PBEsol+SOC predicts that Ni$_2$AlCo$_3$ in P3m1 has a mean density of states in a window of roughly ±0.2 eV centred on E$_F$ of 1.032 states/eV per atom, a largest single-site spin moment (m$_{max}$) of 1.658 μB and a maximum absolute site-resolved orbital moment m$_{orb}$ of 0.081 μB.

DFT (PBEsol) predicts that ordered AlP$_{0.5}$As$_{0.25}$Sb$_{0.25}$ in P$\bar{4}$2m has a mean atomic volume of 23.1 Å3/atom.

DFT (PBEsol) predicts that SnIn$_2$SrO$_6$ in R$\bar{3}$ (remark: doubtful) has a hole eff. mass (directional harmonic avg.) of 2.248 m₀.

DFT-LDA predicts that NiTa$_3$ in Pm$\bar{3}$n (on the lattice of Ta3Pd) has a mean density of states in a window of roughly ±0.2 eV centred on E$_F$ of 1.011 states/eV per atom and a largest single-site spin moment (m$_{max}$) of 0.000 μB.